formula	system	functional	remark	trap energy ET − EV for the -1/-2 transition, with respect to the a-InGaZnO₄ valence band [eV]
Si vacancy near the interface of amorphous SiO₂ on amorphous InGaZnO₄	1.8 angstroms inside the SiO₂ (amorphous) from interface 1	HISS	one site in one model; a metastable level in HSE06; includes a wider rearrangement of the stack; an unsure charge correction; the same calculation in HSE06 missed its lab check	1.87